Calculated properties

compound & space group & system & method & result & lab value \\
\hline
RbAg2Se2 & P4/mmm & (001) surface, slab: large & r²SCAN & E$_{ads}$ of COOH (r2SCAN) -0.50 eV & - \\
TeO2 & P2/c & - & r2SCAN+rVV10 & theoretical density 5.59 g/cm3; atomisation energy per atom 3.80 eV per atom & TeO2 (P41212): cohesive energy = 3.57 eV per atom (heats of formation); TeO2 (phase not stated): density = 5.91 g/cm³ (one of two forms listed, form not named) \\
monoclinic PbGaF$_{7}$ & P2$_{1}$/c, #14 & - & DD-r2SCANH with spin-orbit coupling & theoretical E$_{g}$ 5.87 eV & - \\
monoclinic In$_{2}$SbSe$_{2}$ & C2/m, #12 & (20-1) face & r2SCAN+rVV10 & E$_{vac}$ − E$_{VBM}$ 5.76 eV & - \\